Computed values

According to RPBE on r²SCAN geometries, a Cr$_{Mo}$ center in molybdenum disilicide (I4/mmm) (remark: not checked against measurements; may not be converged with the cell's size) has a dissolution energy of Cr with elemental bulk Cr and Mo as reference states of 0.63 eV. At the HSE06 on r²SCAN geometries level, an extra Co atom in amorphous SiO2 of ordinary density, built by bond switching (charge -1, Fermi level at mid-gap, mean over cells' lowest sites) (remark: not checked against measurements; the glass is a bond-switching model) shows a solution energy relative to a free Co atom of 1.37 eV. At the DFT-r2SCAN level, the Li$_{Zn}$–Al$_{Zn}$ pair in zinc-blende ZnSe (F$\bar{4}$3m) (charge 0, Cs symmetry, local vibrational mode: the highest of 6, mainly a stretch of Se-Li) shows an isotope shift Δω of the harmonic mode frequency for the ⁶Li defect relative to the ⁷Li defect of 29.5 1/cm. At the r²SCAN+rVV10 level, the reaction O-H* + P(NMe2)3 → O-P(NMe2)2* + HNMe2 (first ligand exchange) on hydroxylated α-Al$_{2}$O$_{3}$(0001) surface with 15.3 nm⁻² of bridging OH (1.37 nm² cell) shows a Hirshfeld net atomic charge of the reacting hydrogen in the activated complex of 0.09 e, a Hirshfeld net atomic charge of the reacting phosphorus in the activated complex of 0.37 e, a Hirshfeld net atomic charge of the reacting nitrogen in the activated complex of -0.07 e, a post-reaction HOMO level of the slab relative to E$_{vac}$ (any gaseous by-product removed) of -4.80 eV and a vacuum-aligned lowest empty level of the slab after reaction and purge of any gaseous product of -0.64 eV. According to r²SCAN molecular dynamics, the Al primary knock-on atom (PKA) in aluminum arsenide (F$\bar{4}$3m) (bonded to 4 As, 144-atom cell at 0 K, kicked about 3° off [-1-1-1], 68° from pointing at a bonded neighbour, on a line that passes 2.1 Å from the As atom 4.2 Å ahead, one trajectory after a recoil of 9.09 eV) has an excess potential energy over the defect-free crystal at t = 4.11 fs of 0.40 eV, an excess potential energy over the defect-free crystal at t = 5.53 fs of 0.64 eV, an excess potential energy over the defect-free crystal at t = 8.45 fs of 1.16 eV, an excess potential energy over the defect-free crystal at t = 11.46 fs of 1.65 eV, an excess potential energy over the defect-free crystal at t = 16.17 fs of 2.28 eV and an excess potential energy over the defect-free crystal at t = 24.56 fs of 3.31 eV. At the harmonic transition-state theory on r²SCAN+rVV10//rev-vdW-DF2 level, CH$_{3}$OH* dissociation into CH$_{2}$OH* + H* on the Ir(211) surface at an acac coverage of 1.6 nm⁻² (1.82 nm² cell, acac: acetylacetonate) (remark: the same calculation in rev-vdW-DF2 missed its lab check on clean surfaces' barriers; the layer has a lower arrangement that the search missed; the layer rearranges into a higher form than its reference, and a lower one may exist; the search may have missed a lower arrangement of the layer; any barrier to entering the layer is left out) shows a decadic logarithm of the reactive sticking coefficient at 300 °C in the absence of blocking by the layer of 0.0. At the DFT-HSE06 level, the Y$_{Hf}$–La$_{Hf}$ pair in zircon-type hafnium silicate (charge 0, spin 1, about C1 symmetry, nucleus: O with 1 Si at 1.66 Å and 2 Hf at 2.18 to 2.29 Å, 2.26 Å from the atom with the most spin) (remark: the defect's images may have set the spin's place) shows an atomic p spin population ρ$_{p}$ (PAW sphere) of 0.283 electrons. According to RPBE on r²SCAN geometries, Pd vacancy (V$_{Pd}$) diffusion in palladium silicide (P$\bar{6}$2m) (self-diffusion, rich limits set by the pure elements or spontaneous vacancies, ignoring other compounds) (remark: the same calculation in r2SCAN missed its lab check; diffusion in real samples may be far faster) has a diffusion activation energy at the equilibrium vacancy concentration under Pd-rich conditions of 2.25 eV and a diffusion activation energy at the equilibrium vacancy concentration under Si-rich conditions of 1.26 eV. At the harmonic transition-state theory on rev-vdW-DF2 level, the reaction MoO2(acac)2* → MoO(acac)2* + O* on Mo(110) precovered with 9.1 NH per nm² (1.75 nm² cell, acac: acetylacetonate) (remark: this method missed its lab check on clean surfaces' barriers; the layer has a lower arrangement that the search missed; the barrier may be too high, as the path starts above the reactants' lowest state; the layer rearranges into a higher form than its reference, and a lower one may exist; any barrier to entering the layer is left out; may be too fast, as any rise to the separated fragments isn't counted) shows a decadic logarithm of the reactive sticking coefficient at 300 °C in the absence of blocking by the layer of 0.0. At the r²SCAN+rVV10 on rev-vdW-DF2 geometries level, an ordered monolayer of the phosphonic acid C12H11O3P (R-PO(OH)2 → RPO3H* + ½ H2, R = biphenyl-4-yl) on bare Ni(111) (3.85 molecules per nm², 2 per cell) (remark: not checked against measurements) shows a ΔE$_{rxn}$ per molecule (vs uncoated surface + gas, negative if favourable) of -2.63 eV and a WF of the uncoated surface of 5.01 eV. According to B2GP-PLYP-D3(BJ)//ωB97X-D3(BJ), the gas-phase dissociative ionization e⁻ + Hf(NMe2)4 → Hf(NMe2)3 + NMe2⁺ (rearranged) + 2 e⁻ (remark: not checked against measurements) has a thermochemical threshold E$_{th}$(0 K) of 9.92 eV. According to HISS + transition-state theory with r²SCAN prefactors, interstitial H in amorphous In-Si oxide (In:Si = 14:1) (152-atom sample no. 2) (remark: a learned potential made the glass; the activation energy is too high, to judge by measurements on In-Ga-Zn oxides) has an activation energy for defect diffusion (charge +1, 100–400 °C) of 1.17 eV and a common logarithm of the pre-exponential diffusion constant D₀ in cm² s⁻¹, charge state +1, 100 to 400 °C of -1.7. According to all-electron r²SCAN ΔSCF on r²SCAN+rVV10 geometries, an F atom (bonded to W; one of 4 alike) of gaseous tetrafluorooxotungsten (WOF4) (isolated molecule) (remark: its lab check passed, but lacked some of these elements) has a F 1s core-electron binding energy shift (ΔCEBE) relative to F bound to H in an isolated HF molecule of -1.14 eV. According to DD-r²SCAN, the Ta$_{Zr}$–Sr$_{Zr}$ pair in monoclinic zirconia (in its lowest form at each charge) (remark: not checked against measurements) has a relaxation volume for q = -1, E$_{F}$ at the VBM of 8.7 Å^3, a V$_{rel}$ (q = -1, E$_{F}$ = CBM) of 8.4 Å^3, a rate of change of the formation energy with equibiaxial tensile strain in (001), charge -1, Fermi level at the top of the valence band of -197 meV/% and a first derivative of the defect formation energy with respect to tensile strain, [100] uniaxial stress, q = -1, Fermi level pinned at the top of the valence band of -91 meV/%. According to PBEsol on HSE06 geometries, the V$_{O}$–Zn$_{Sn}$ pair in rutile tin dioxide (P4$_{2}$/mnm) (charge +1, spin 1/2, about Cs symmetry) has a summed spin population Σρ(O) of 1.03 electrons, a summed spin population Σρ(Sn) of -0.03 electrons and a summed spin population Σρ(Zn) of -0.01 electrons. According to transition-state theory with Eckart tunneling on ωB97M-V//ωB97X-D3(BJ), the exchange reaction SiHCl$_{2}$CH$_{2}$CH$_{3}$(g) + Zn(C$_{2}$H$_{5}$)$_{2}$(g) → SiCl$_{2}$(CH$_{2}$CH$_{3}$)$_{2}$(g) + ZnH(C$_{2}$H$_{5}$)(g) (remark: not checked against measurements) has a high-pressure-limit log₁₀(reaction efficiency per collision) at 100 °C of -22.7, a high-pressure-limit log₁₀(reaction efficiency per collision) at 200 °C of -19.5, a high-pressure-limit log₁₀(reaction efficiency per collision) at 300 °C of -17.3 and a high-pressure-limit log₁₀(reaction efficiency per collision) at 400 °C of -15.8. According to PBEsol (partly with r²SCAN force constants) + T-matrix and Boltzmann transport, a H$_{N}$ center in c-boron nitride (neutral, H relaxed off the site, 1e20 defects/cm³) (remark: the same calculation in r2SCAN missed its lab check; from a small supercell, whose images affect the defect strongly; rough, as a distortion around the defect is nearly unstable) has a mean phonon-defect scattering rate at 3 THz (mass perturbation only) of 0.024 ns⁻¹, a mean phonon-defect scattering rate at 4 THz (mass perturbation only) of 0.075 ns⁻¹, a mean phonon-defect scattering rate at 6 THz (mass perturbation only) of 0.36 ns⁻¹, a mean phonon-defect scattering rate at 8 THz (mass perturbation only) of 1.1 ns⁻¹, a mean phonon-defect scattering rate at 12 THz (mass perturbation only) of 4.9 ns⁻¹ and a mean phonon-defect scattering rate at 16 THz (mass perturbation only) of 18 ns⁻¹. According to DFT-r2SCAN, a Ga atom (bonded to 5 O; 2.98 Å from the defect) at interstitial H (charge -1; as H on metal; nearest metals Ga at 1.6 Å, Zn at 1.8 Å, Ga at 2.8 Å, Ga at 2.9 Å and Ga at 3.0 Å) in amorphous multicomponent oxide with In, Ga and Zn cations in a mole ratio of 1:4:1 (remark: not checked against measurements; a learned potential made the glass; usually not the lowest form at this charge; without the cell's charged background, about 0.2 eV higher per unit of positive charge; with the core hole its sign may differ) has an initial-state ΔBE(Ga 1s) vs. the Ga mean in the defect-free film of -0.55 eV and an initial-state Ga 1s core-level binding energy shift relative to the same atom in the defect-free structure of -0.11 eV. At the RPBE on r²SCAN geometries level, Sb on Ni's site in NiSi (Pnma) (remark: not checked against measurements) shows a dissolution energy of Sb with elemental bulk Sb and Ni as reference states of 4.78 eV. At the ωB97M-V/SMD//B3LYP-D4 level, the rupture of the Si–N linkage upon HF$_{2}$⁻ attack on SiF$_{3}$–N(SiH$_{3}$)$_{2}$ (a molecular model of silicon nitride) in aqueous media (1 further explicit water, etchant at 1 mol/L, associative path) (remark: this method missed its lab check; with so few waters the separated reactants lie too high, so the etchant seems too reactive) shows an E$_{el}$(reactant complex) − E$_{el}$(separated reactants) of -23.6 kJ mol⁻¹, an electronic energy of INT1 (adduct) relative to the isolated reactants of -89.5 kJ mol⁻¹, an electronic energy of the second transition state relative to the separated reactants (Si-O forms and 2 H transfers) of -48.8 kJ/mol, an E$_{elec}$ rel. to isolated reactants (2nd intermediate, adduct) of -109.3 kJ mol⁻¹, a relative electronic energy of TS3 (Si-N scission, separated reactants set to zero) of -100.0 kJ mol⁻¹ and an E$_{el}$(product complex) − E$_{el}$(separated reactants) of -143.8 kJ mol⁻¹. At the HSE06 ΔSCF on r²SCAN+rVV10 geometries level, a C atom (in C4H10Al; bonded to 3 H and C; 1.5 Å above the adsorbate-free surface's top heavy atom) of reacted AlEt3 (split into C4H10Al (on O) and C2H5 (on Zn)) on hydroxylated wurtzite ZnO(0001) (5.6 bridging OH/nm²) (coverage 0.92 per nm²) (remark: its lab check passed, but had no case like this; the slab has an unscreened polarization field; the slab's own field lowers the top's lines by roughly 0.2 eV against the substrate's; other products may be lower) shows a C 1s core ionization energy (relative to the vacuum level of the surface with no adsorbate, calibrated using one experimental peak) of 288.12 eV. According to harmonic transition-state theory on r²SCAN+rVV10//rev-vdW-DF2, CH$_{2}$CH* → CH$_{2}$* + CH* on the Sc/Si-terminated ScSi(010) surface (lattice parameters c < a < b) (remark: the same calculation in rev-vdW-DF2 missed its lab check on barriers) has a log10 k$_{fwd}$ (s⁻¹) at 200 °C of -4.1, a log10 k$_{fwd}$ (s⁻¹) at 300 °C of -1.1, a log10 k$_{fwd}$ (s⁻¹) at 400 °C of 1.0 and a 300 °C reverse rate constant per site at unit coverages, log10(k/s⁻¹) of 2.0. At the DFT-r2SCAN level, Al on Zr's site next to interstitial H in HfZrO4 (Pc) (net spin 1 μB at charge -1 and 0 μB at charge -2, in a metastable form at charge -2) (remark: one charge is never the lowest (negative U); one charge would lose its carrier to a band) shows a mass-weighted displacement ΔQ between charge states -1 and -2 of 2.21 amu^½ Å and a largest shift in atomic position between the relaxed -1 and -2 charge states of 0.13 Å. According to optB86b-vdW on r²SCAN geometries, Mg diffusion by exchange with a vacancy in zirconium diboride (P6/mmm) (on Zr's site, paired with a vacancy of Zr) (remark: not checked against measurements; activation energies built on it missed their lab check) has a barrier to migration parallel to the (001) plane of 5.22 eV, an upper bound on the barrier to 3D long-range migration, E$_{m}$ of 8.29 eV and an E$_{saddle}$,max (solute hops) − E$_{min}$ (solute–vacancy pair) of 2.18 eV. According to r²SCAN+rVV10, a gain peak (mostly the O-H stretch of weakly hydrogen-bonded OH bonded to Si; the higher in wavenumber of 2 such) in the infrared difference spectrum (after less before, reacting groups only, field normal to the surface, 20 cm-1 line width) of the step O-H* + HfI4 → O-HfI3* + HI on hydroxylated (101) face of α-cristobalite SiO$_{2}$ with 4.9 OH nm⁻² present as single silanols (1.6 nm² cell) (remark: not checked against measurements; the product may have lower forms) has an increase in infrared intensity per cell (equivalent single line of the same height) of 120 km/mol. According to DFT-r2SCAN, SiC (F-43m) (in biaxial tension in (111), equal strains in the plane, free along its normal) has a frequency of the softest non-translational phonon mode in a small supercell under 16% biaxial strain (negative values denote imaginary modes) of 6.78 THz. According to r²SCAN+rVV10, the band of the torsion of CH3 bonded to N (mixed with the Hf-N stretch of N bonded to two C and Hf; torsion of CH3 bonded to C; one mode per cell) at the reacting site after the step Si-H* + Hf(NEtMe)4 → Si-Hf(NEtMe)3* + HNEtMe on H–Si(111) (one Si–H bond per surface Si) (1.2 nm² cell) (remark: the product may have lower forms) has a wave number (harmonic) of 310 1/cm and a harmonic vibrational frequency upon H-to-D isotopic substitution of 261 1/cm. At the binary-encounter-Bethe (BEB) theory on Hartree-Fock orbitals with an ωB97M-V threshold level, gaseous Cu(nacnac)(N2) (name: (N,N'-dimethyl-2,4-pentanediiminato)(dinitrogen)copper) (remark: not checked against measurements) shows a total electron ionization cross section at 8 eV of 0.442 Å², a total electron ionization cross section at 10 eV of 1.11 Å², a total electron ionization cross section at 12 eV of 1.94 Å², a total electron ionization cross section at 15 eV of 3.66 Å², a total electron ionization cross section at 20 eV of 8.32 Å² and a total electron ionization cross section at 30 eV of 16.2 Å². According to DFT-r2SCAN, C substituting for N at an a-type threading edge dislocation (TED) in aluminum nitride (P6$_{3}$mc) (Burgers vector 1/3⟨11-20⟩, line along [0001], glide plane (1-100), core structure: 4 ring, one defect per 10.0 Å of line) has a shortest interatomic distance from C in the bulk crystal (charge state -1) of 1.89 Å and a Löwdin partial charge of C in the bulk for the -1 charge state of -1.23 e. According to harmonic transition-state theory on rev-vdW-DF2, the reaction NiCp2* → Ni(cyclo[CCHCHCHCH])(Cp)* + H* on Al-terminated Ni2Al3(10-11) (remark: this method missed its lab check on barriers) has a log10 k$_{fwd}$ (s⁻¹) at 200 °C of 0.3, a log10 k$_{fwd}$ (s⁻¹) at 300 °C of 2.6, a log10 k$_{fwd}$ (s⁻¹) at 400 °C of 4.2, a 300 °C reverse rate constant per site at unit coverages, log10(k/s⁻¹) of -19.6 and a log10 of the reaction probability per incident gas molecule at 300 °C of -0.1. According to r²SCAN + Boltzmann transport, CaAu2 (Imma) (remark: this method missed its lab check) has an electrical resistivity due to phonon scattering at 295 K, current along a of 9.82 μΩ cm, a b-axis phonon-limited resistivity at 295 K of 17.8 μΩ cm, a phonon-limited electrical resistivity along c at 295 K of 12.1 μΩ cm and a direction-averaged phonon-limited resistivity at 295 K of 12.5 μΩ cm. At the DFT-r2SCAN level, the Ga primary knock-on atom (PKA) in ordered In$_{0.5}$Ga$_{0.5}$As (CuAu-ordered zinc blende structure, bonded to 4 As, 144-atom cell at 0 K, kicked about 3° off [111], 5° from pointing at a bonded neighbour, on a line that passes 0.2 Å from the As atom 2.5 Å ahead, one trajectory after a recoil of 13.1 eV) (remark: not checked against measurements) shows an E$_{stored}$ (relaxed defect configuration) of 3.52 eV.